Simulation summary

low-density amorphous InGaZnO₄ (4.75 g/cm³), O atom (bonded to 2 In and 1 Ga; 3.50 Å from the defect) at an O vacancy (charge 0; the missing O was bonded to 3 In; nearest metals In at 1.9 Å, In at 2.0 Å, In at 3.0 Å, Zn at 3.3 Å and In at 3.6 Å) by DFT (r2SCAN) (remark: such values missed their lab check; a learned potential made the glass) → quadrupole coupling C_Q of ¹⁷O 4.52 MHz, field-gradient asymmetry η 0.72